BaPdPbSi2 (I4mm), on the lattice of BaPdGeSi2 / r²SCAN / ⟨dNN⟩: 2.642 Å / ⟨dNN⟩ (Pb site, 5-fold coordination): 2.744 Å
TaW4 (R-3m), +2% biaxial strain in the (11-20) plane, other dimensions held / r²SCAN / ⟨dNN⟩: 2.770 Å / minimum first-shell distance around Ta: 2.789 Å / longest Ta bond length in the first coordination shell: 2.849 Å
Sn₃PO₄F₃ (P1), in the unit cell of Ge₃PO₄F₃ / GGA-PBEsol / ⟨dNN⟩: 1.846 Å / ⟨dNN⟩ (Sn site, 3-fold coordination): 2.172 Å
CsInBr3 (Imm2), -4.5% biaxial strain in the (001) plane, other dimensions held / r²SCAN / ⟨dNN⟩: 2.770 Å / minimum first-shell distance around Cs: 3.551 Å / longest Cs bond length in the first coordination shell: 3.774 Å
Sn₂Si₃ (R3m), in the unit cell of Ge₂Si₃ / r²SCAN / ⟨dNN⟩: 2.354 Å / ⟨dNN⟩ (Sn site, 4-fold coordination): 2.421 Å
AlB₃N₃Sb (R3m), in the unit cell of AlB₃N₃As / r²SCAN / ⟨dNN⟩: 1.585 Å / ⟨dNN⟩ (Sb site, 3-fold coordination): 2.124 Å
Al₃PAsSb (P3m1), +2.4% biaxial strain parallel to (112̄0), zero out-of-plane strain / r²SCAN / ⟨dNN⟩: 2.491 Å / minimum first-shell distance around P: 2.412 Å / longest P bond length in the first coordination shell: 2.515 Å
AgSr₂LaSe₄ (P2/m), in the unit cell of NaSr₂LaSe₄ / r²SCAN / ⟨dNN⟩: 3.041 Å / ⟨dNN⟩ (Ag site, 6-fold coordination): 3.062 Å
Nb₆PtGa (Pm3̄), in the unit cell of Mo₆PtGa / r²SCAN / ⟨dNN⟩: 2.544 Å / ⟨dNN⟩ (Nb site, 14-fold coordination): 2.885 Å
SrCaCd₂ (Amm2), in the unit cell of SrCaAg₂ / r²SCAN / ⟨dNN⟩: 3.061 Å / mean radius of the first coordination shell around the cadmium site: 3.146 Å
CaZrGeO₅ (C2/c), +1.6% biaxial strain parallel to (001), zero out-of-plane strain / r²SCAN / ⟨dNN⟩: 1.891 Å / minimum first-shell distance around Ge: 1.759 Å / longest Ge bond length in the first coordination shell: 1.767 Å
Sc₂SbTe (P6̄m2), in the unit cell of Sc₂SbSe / r²SCAN / ⟨dNN⟩: 2.851 Å / ⟨dNN⟩ (Te site, 6-fold coordination): 2.882 Å
TlI (Fm-3m), on the lattice of TlAt / r²SCAN / ⟨dNN⟩: 3.581 Å / ⟨dNN⟩ (I site, 6-fold coordination): 3.581 Å
TiCuAl2 (Imm2), on the lattice of CoCuAl2 / GGA-PBEsol / ⟨dNN⟩: 2.482 Å / ⟨dNN⟩ (Ti site, 12-fold coordination): 2.591 Å
InAl₃P₂Sb₂ (Cm), [010], [001] shear strain component = +1.5% / HSE / ⟨dNN⟩: 2.476 Å / minimum first-shell distance around Sb: 2.602 Å / longest Sb bond length in the first coordination shell: 2.755 Å
Ca3WO6 (P21/c), +0.75% shear strain between [100] and [010] / r²SCAN / ⟨dNN⟩: 2.037 Å / minimum first-shell distance around Ca: 2.260 Å / longest Ca bond length in the first coordination shell: 2.759 Å